DFT results

## A15 Nb3Ir, Pd dopant on a Nb site (Pd_Nb), 1 in 24
PBEsol results
remark: doubtful
substitution energy: 0.42 eV

## In4NAs3 (space group Amm2), neutral antisite In on the As sublattice (In_As) (site 1 of 2), 32-atom cell
PBEsol results
density of states within about 0.4 eV of the Fermi level: 0.200 states/eV per atom

## Zr3TiO8 (space group Immm)
MACE-MPA-0 (machine-learned potential) results
volume: 12.7 Å³/atom

## V11Ir (001) surface (space group Immm), 12.5 Å film
HSE06 results
calculated band gap: 0.00 eV

## ε-InSe, Mn dopant on an In site (Mn_In) (site 1 of 2), 1 in 16
r2SCAN+D3(BJ) results
substitution energy: 0.45 eV

## MoCrP4 (space group Cm)
r²SCAN results
volume: 13.6 Å³/atom

## RuIr2Co2, (0001) film, about 10 Å thick (on the ordered crystal's own axes)
PBEsol+SOC results
magnetic moment: 0.52 μB/atom

## HgTe (space group F-43m), P substituting for Te, 1 in 16
PBEsol results
substitution energy: 0.82 eV

## La5Ag3 (110) surface (space group P4/mmm), 10.6 Å film
MACE-MPA-0 (machine-learned potential) results
surface energy: 0.68 J/m2

## La2Au3ZnGa4 (space group P-4m2), neutral vacancy on the Ga sublattice (V_Ga) (site 3 of 3), 30-atom cell, from the pure elements
PBEsol results
formation energy: 1.82 eV

## Zr4CN3 (space group P-3m1), (11-20) surface, 4.8 Å film
HSE06 results
calculated band gap: 0.00 eV

## Ga5AlAs5Sb (space group Pm), neutral vacancy on the Ga sublattice (V_Ga) (site 4 of 5), 24-atom cell, from the pure elements
LDA results
remark: doubtful: it includes the strain energy of another functional's geometry
formation energy: 2.36 eV

## Sc5SeS5 (space group P-1)
r²SCAN results
density of states within about 0.4 eV of the Fermi level: 0.378 states/eV per atom

## Hf4GaSnN2 (space group P-6m2), Zr dopant on a Hf site (Zr_Hf) (site 2 of 2), 1 in 16
optPBE-vdW results
remark: doubtful
density of states within about 0.4 eV of the Fermi level: 0.377 states/eV per atom

## 2H-ScCuO2 (space group P63/mmc), V substituting for Sc, 1 in 8
AK13 results
net spin moment of the cell: 2.001 μB
largest spin moment on one atom: 1.928 μB

## ZrMn2B2 (space group I4/mmm)
PBEsol results
bulk modulus: 248 GPa